Calculated properties

a-Ga<sub>2</sub>O<sub>3</sub>, Ga atom (bonded to 5 O; 3.90 Å from the defect) at an O vacancy holding one H (charge -1; as H on metal; the missing O was bonded to 3 Ga; nearest metals Ga at 1.7 Å, Ga at 1.8 Å, Ga at 2.5 Å, Ga at 3.0 Å and Ga at 3.7 Å) by DFT-r2SCAN (remark: such values missed their lab check; a learned potential made the glass; metals trap two of the electrons, and in HSE06 such forms are almost never as stable as charge +1) -> quadrupole coupling C_Q of ⁷¹Ga -11.3 MHz, field-gradient asymmetry η 0.62
the second transition state in the aqueous cleavage of the Si-O bond of Si(OH)3-OH by HCl, 3 further explicit waters, etchant at 1 mol/L, its parts already together, associative path; at this point: Si-O breaks by B3LYP-D4/C-PCM -> Si-O distance (bond to the leaving group) 2.231 Å, magnitude of the imaginary frequency 146 cm-1
freestanding (101)-oriented tetragonal ZrO<sub>2</sub> (P42/nmc) thin film with a thickness of 2 cation layers, orientation given in the axes of a 3.6 × 3.6 × 5.2 Å cell, both faces clean by one-shot HSE06 on r2SCAN+rVV10 orbitals and geometries (remark: not checked against measurements) -> surface energy (mean of both faces) 1.11 J/m2, energy relative to the bulk monoclinic (P21/c) phase 882.1 meV per cation, energy of the crystal that it was cut from relative to the bulk monoclinic (P21/c) phase 96.6 meV per cation
a-InGaZnO<sub>4</sub>, In atom (bonded to 5 O; 3.93 Å from the defect) at an O vacancy (charge 0; the missing O was bonded to 1 In, 1 Ga and 2 Zn; nearest metals In at 1.7 Å, Ga at 1.7 Å, Zn at 2.4 Å, Zn at 2.8 Å and In at 3.6 Å) by DFT-r2SCAN (remark: such values missed their lab check, which had only other elements; a learned potential made the glass; the sign means little, as η is near 1) -> quadrupole coupling C_Q of ¹¹⁵In 162 MHz, field-gradient asymmetry η 0.95
layered hexagonal Al<sub>0.67</sub>Sc<sub>0.33</sub>N (layers constrained to be planar) doped with 18.8% Ca on the cation sublattice and charge-compensated by 6.25% vacancies on the N sublattice, σ = 0, single SQS configuration, Al<sub>23</sub>Sc<sub>16</sub>Ca<sub>9</sub>N<sub>45</sub> by HSE06 on r2SCAN+rVV10 geometries (remark: this method missed its lab check) -> calculated band gap (counting any defect levels) 1.35 eV
amorphous SiO2 with 4.1 OH per nm², etch step (*O)SiF3 + HF(g) → *OH + SiF4(g) (HF breaking the last Si-O back bond; once the site has reacted with 2 HF), at a site where one Si atom starts bonded to F at 1.57, F at 1.57, F at 1.57, O at 1.59 Å, 1.45 nm² cell by ωB97M-V//r2SCAN+rVV10 with a CCSD(T) cluster correction (remark: not checked against measurements; one patch of a glass that a learned potential made; one site of one small amorphous model; the surface is metastable, as it has a lower form) -> adsorption energy before reaction (negative if bound) -0.69 eV, reaction energy (from the separated reactants to the separated products) 0.08 eV, reaction energy (from the separated reactants to the adsorbed products, before desorption) -0.28 eV
4H-SiC, oxygen–aluminum defect pair (O<sub>i</sub>–Al<sub>Si</sub>), 4H, k site of the Si sublattice, charge state 0 with S = 1/2, near-Cs symmetry by DD-PBE0 on HSE06 geometries -> net spin on all the Al atoms 0.02 electrons, net spin on all the C atoms 0.83 electrons, net spin on all the O atoms 0.08 electrons, net spin on all the Si atoms 0.07 electrons
Mo(N(CH3)2)4 adsorbed on Mo(110) precovered with 3.4 N(CH3)2 per nm², cell cross-section 1.75 nm^2 by optB88-vdW//rev-vdW-DF2 (remark: the same calculation in rev-vdW-DF2 missed its lab check on clean surfaces) -> adsorption energy (negative if bound) -0.92 eV
Nb on Hf's site in free-standing monolayer 1T-HfS2 by r2SCAN+rVV10 (remark: not checked against measurements) -> formation energy when neutral (from bcc Nb and hcp Hf) 2.43 eV
clean silicon (001) surface with the 2×1 reconstruction, reaction AsH2C(CH3)3(g) → AsHC(CH3)3* + H* (dissociative adsorption) at facing atoms of two dimer rows (bare Si and bare Si), slab area 2.36 nm² per cell by r2SCAN+rVV10 (remark: not checked against measurements; a state with two lone dangling bonds may have a lower, spin-polarized form) -> reaction energy (from the separated reactants to the product) -2.54 eV
gas-phase reaction Zn(NEtMe)2 + H2S → Zn(NEtMe)(SH) + HNEtMe by ωB97M(2)//PBE0-D3(BJ) (remark: not checked against measurements; the reactants first form a complex; the barrier from the reactants' complex may be much higher) -> activation enthalpy at 298 K (one step, from separated reactants) -11.4 kJ/mol
gas-phase dissociative electron attachment e⁻ + HCOF → FCO⁻ (much stretched) + H by B2GP-PLYP-D3(BJ)//ωB97X-D3(BJ) (remark: not checked against measurements) -> thermochemical threshold energy at 0 K 1.91 eV
reaction Co(Me-amd)2(g) + 3/2 Al(CH3)2Cl(g) → CoAl(s) + 1/2 AlCl3(g) + 2 CH3CN(g) + 5/2 C2H2(g) + 2 HCN(g) + 7 H2(g), Me-amd: N,N'-dimethylacetamidinate by r2SCAN+rVV10//rev-vdW-DF2 (remark: this method missed its lab check, putting depositions too far uphill) -> electronic reaction energy 12.30 eV, reaction free energy with each gas at 1 bar (200 °C) 3.51 eV, reaction free energy with each gas at 1 bar (300 °C) 2.05 eV, reaction free energy with each gas at 1 bar (400 °C) 0.58 eV
dissociation of adsorbed EtCpH into adsorbed EtCp and H on Ru(10-11), EtCpH: 1-ethylcyclopentadiene by rev-vdW-DF2 (remark: not checked against measurements) -> reaction energy (each species adsorbed separately) -0.65 eV
amorphous InGaZnO_x (In/Ga/Zn molar ratio 3/1/2), Ga atom (bonded to 4 O; 2.68 Å from the defect) at an O vacancy holding two H (charge +2; as one H on metal and a hydroxyl; the missing O was bonded to 4 In; nearest metals In at 2.0 Å, In at 2.2 Å, In at 2.3 Å, In at 2.5 Å and Ga at 3.5 Å) by HSE06 on r2SCAN geometries (remark: such values missed their lab check; a learned potential made the glass; includes a lasting rearrangement of the glass) -> quadrupole coupling C_Q of ⁷¹Ga -15.4 MHz
an adlayer of NH2 on Ni/Si-terminated NiSi(111), 1.16 nm² cell by rev-vdW-DF2 -> work function (0.9 per nm²) 4.53 eV, mean Bader charge per adsorbate (0.9 per nm²) -0.72 e, work function (3.5 per nm²) 3.60 eV, mean Bader charge per adsorbate (3.5 per nm²) -0.76 e, work function (5.2 per nm²) 3.04 eV, mean Bader charge per adsorbate (5.2 per nm²) -0.79 e
gas-phase dissociative electron attachment e⁻ + GaMe(OtBu) → GaMe + OtBu⁻ by PBE0-D3(BJ)//ωB97X-D3(BJ) (remark: not checked against measurements) -> thermochemical threshold energy at 0 K 0.68 eV
Al<sub>3</sub>Nb (space group I4/mmm), substitutional Cl (Cl_Nb) in the off-centre configuration, Al3Ti-type structure by PBEsol + defect scattering theory (remark: not checked against measurements; only the initial slope, as a whole at.% may add far less) -> residual resistivity in the dilute limit (averaged over directions) 107 μΩ cm per at.%
hexagonal La<sub>2</sub>O<sub>3</sub>, chromium on the lanthanum site, minimum-energy configuration at every charge state by DD-r2SCAN (remark: not checked against measurements) -> relaxation volume (charge -1, Fermi level at the valence band top) -3.3 Å³, relaxation volume (charge -1, Fermi level at the conduction band bottom) -3.8 Å³
hydroxylated anatase TiO<sub>2</sub> (001) surface, 4.7 terminal OH nm⁻², etch step HCl(g) → Cl (on 1 Ti) + H (on 1 O) (HCl splitting its H-Cl bond, starting over Ti and O), 1.28 nm^2 surface supercell by RPBE//r2SCAN+rVV10 (remark: not checked against measurements) -> adsorption energy before reaction (negative if bound) 0.07 eV, reaction energy (from the separated reactants to the product) 0.24 eV
La-doped HfO<sub>2</sub>/SiO<sub>2</sub>/Si(001), mean line of the regular Si atoms inside the amorphous SiO2 on the channel's upper face in a stack by HSE06 ΔSCF (remark: one small model of the interface; the frozen core made Si's shifts 12% too large in test molecules; includes this model's interface dipole) -> core-level Si 2p binding-energy shift (relative to the mean line inside the Si) 3.79 eV
β-Si<sub>3</sub>N<sub>4</sub>(0001) surface terminated with 6.0 NH<sub>2</sub> and 6.0 NH per nm², band of the wag of NH2 bonded to two Si (one mode per cell) at the reacting site after the step N-H* + MoF6 → N-MoF5* + HF, supercell cross-section 1.5 nm² by r2SCAN+rVV10 (remark: not checked against measurements; the product may have lower forms) -> infrared intensity (per cell, field normal to the surface) 13 km/mol
bare AlN(10-10) surface, N atom (in C6H18HfN3; bonded to 2 C and Hf) of the adsorbed product of the step Hf(NMe2)4 → Hf(NMe2)3* + NMe2*, adsorbate coverage of 1.08 per nm² by HSE06 ΔSCF on r2SCAN+rVV10 geometries (remark: its lab check passed, but had no case like this; the product may have lower forms) -> core-level N 1s binding energy (from the vacuum level of the adsorbate-free surface, calibrated to one measured line) 402.98 eV, core-level N 1s binding-energy shift (relative to the substrate's own line) 1.86 eV
elementary step MoCl<sub>2</sub>* + * → MoCl* + Cl* on tetragonal MoSi<sub>2</sub>(112) with Si termination by rev-vdW-DF2 -> Mo-Cl distance in the transition state (breaking bond) 2.90 Å, magnitude of the transition state's imaginary frequency (rigid slab) 98 cm-1, net Bader charge on the adsorbate in the transition state -0.87 e, zero-point correction to the forward barrier -0.02 eV